Simulation summary

## ilmenite-type LiNbO₃(0001) surface (space group No. 148)
DFT (r2SCAN) results
surface energy σ: 0.33 J/m²

## PbCd₁₄Te₁₆ (space group No. 111)
r2SCAN+rVV10 results
bulk elastic modulus: 37 GPa